In2Mg [Cm, #8], (010) face, 10.0 Å film | HSEsol (remark: doubtful: it includes the strain energy of another functional's geometry) | surface formation energy: 0.58 J m-2
magnesium cyanamide (MgCN2) [P6_3/mmc, #194], (11-20) face, 6.5 Å film | HSE | surface formation energy: 0.67 J m-2
Cu2Ge3Sr3 [Cmcm, #63], (001) face, 7.9 Å film | r²SCAN | surface formation energy: 1.00 J m-2
Al2Co2Ni3 [C2/m, #12], (110) face, 9.8 Å film | r²SCAN (remark: doubtful: it includes the strain energy of another functional's geometry) | surface formation energy: 2.45 J m-2
lead(IV) oxide (PbO2) [I4/m, #87], (100) face, 11.2 Å film | vdW-DF (remark: doubtful: it includes the strain energy of another functional's geometry) | surface formation energy: 0.46 J m-2
Al4As4InSb [R3m, #160], (11-20) face, 4.1 Å film | LDA (remark: doubtful: it includes the strain energy of another functional's geometry) | surface formation energy: 0.64 J m-2
YbBr2 [Pnnm], (010) surface, 10.2 Å film | HSE | surface formation energy: 0.23 J m-2
N2TaW [P3m1, #156], (11-20) face, 4.5 Å film | r²SCAN (remark: doubtful: the cells may differ in a second way, such as a distortion that only some of them made, so their differences needn't come from the stated change) | surface formation energy: 1.39 J m-2
CoPd2Sc4Zn [R-3m, #166], (10-10) face, 4.0 Å film | mBEEF (remark: doubtful: it includes the strain energy of another functional's geometry) | surface formation energy: 1.47 J m-2
TaV4Mo5 [P4/mmm], (101) surface, 9.0 Å film | LDA (remark: doubtful: it includes the strain energy of another functional's geometry) | surface formation energy: 3.55 J m-2
CaZn2AlSi [I-4m2], (100) surface, 6.0 Å film | r2SCAN+rVV10 | surface formation energy: 1.20 J m-2
GaLa2Pt [P2_1/m, #11], (010) face, 13.0 Å film | PET-MAD-S 1.6 (machine-learned potential) | surface formation energy: 0.98 J m-2
YTlSeTe [P-6m2], (11-20) surface, 10.5 Å film | mBEEF (remark: doubtful: it includes the strain energy of another functional's geometry) | surface formation energy: 0.43 J m-2
InAl2B2As5 [Cm], (010) surface, 5.6 Å film | HISS (remark: doubtful: it includes the strain energy of another functional's geometry) | surface formation energy: 0.82 J m-2
LiNaTe [P4/nmm, #129], (100) face, 13.4 Å film | rMS-RPBEl (remark: doubtful: it includes the strain energy of another functional's geometry) | surface formation energy: 0.35 J m-2
Rb2AgCoCl6 [P-3m1], (10-10) surface, 5.9 Å film | TM (remark: doubtful: it includes the strain energy of another functional's geometry) | surface formation energy: 0.15 J m-2
MgY2 [P4/mmm, #123], (110) face, 5.2 Å film | WC (remark: doubtful: it includes the strain energy of another functional's geometry) | surface formation energy: 1.06 J m-2
CdMgTe5Zn3 [Imm2, #44], (100) face, 4.4 Å film | GGA-PBEsol | surface formation energy: 0.27 J m-2
NiAs-type BaO [P63/mmc], (11-20) surface, 11.2 Å film | HSEsol (remark: doubtful: it includes the strain energy of another functional's geometry) | surface formation energy: 0.65 J m-2
Zn4Al [R-3m], (10-11) surface, 9.6 Å film | GGA-PBEsol | surface formation energy: 0.93 J m-2
Hf2N6ScZr3 [C2/m, #12], (010) face, 9.6 Å film | SOGGA (remark: doubtful: it includes the strain energy of another functional's geometry) | surface formation energy: 3.23 J m-2
NiP2W [P6_3/mmc, #194], (10-10) face, 11.5 Å film | HSEsol (remark: doubtful: it includes the strain energy of another functional's geometry) | surface formation energy: 2.17 J m-2
BaO2Y2 [I4/mmm, #139], (100) face, 7.9 Å film | SevenNet-0 (machine-learned potential) | surface formation energy: 0.41 J m-2
LaNiRhSbSn [P4/nmm, #129], (100) face, 6.6 Å film | GGA-PBEsol | surface formation energy: 1.27 J m-2